Compound	Symmetry	Case	Theory	Remark	Result
α-quartz silicon dioxide	-	arsenic–germanium defect pair (As_Si–Ge_Si), charge 0, spin 1/2, about C1 symmetry, nucleus: O with 1 Si at 1.63 Å and 1 As at 1.81 Å, 1.81 Å from the atom with the most spin	PBEsol on HSE06 geometries	this charge is never the stable one	isotropic hyperfine interaction with the oxygen-17 nucleus -93.2 MHz; anisotropic ¹⁷O hyperfine coupling constant b (A∥ = a + 2b) -40.5 MHz; ¹⁷O CQ -5.71 MHz; spin-up minus spin-down electron count in the atom's Voronoi cell 0.239 electrons
monoclinic hafnium dioxide	P2₁/c	cobalt incorporated on the hafnium sublattice (Co_Hf), charge +2, spin 3/2, about C1 symmetry, nucleus: O with 1 Co at 1.93 Å and 3 Hf at 2.22 to 2.67 Å, 1.93 Å from the atom with the most spin	r2SCAN on HSE06 geometries	a lower, rearranged state exists; the ground state is unsure; in a test radical the isotropic part was over 25% off the all-electron value	isotropic hyperfine interaction with the oxygen-17 nucleus -10.8 MHz; anisotropic ¹⁷O hyperfine coupling constant b (A∥ = a + 2b) -7.28 MHz
α-aluminium oxide	-	carbon incorporated on the aluminum sublattice (C_Al), charge 0, spin 1/2, about C3 symmetry, nucleus: O with 3 Al at 1.76 to 1.86 Å, 2.63 Å from the atom with the most spin, mean of 3 alike	DD-PBE0 on HSE06 geometries	-	isotropic hyperfine interaction with the oxygen-17 nucleus -5.52 MHz; anisotropic ¹⁷O hyperfine coupling constant b (A∥ = a + 2b) -2.31 MHz; ¹⁷O CQ 3.40 MHz; spin-up minus spin-down electron count in the atom's Voronoi cell 0.014 electrons